First-principles data

The (110) surface of RuIr₂ in Immm, no. 71 was studied in DFT-r2SCAN, where its work function Φ equals 5.37 eV.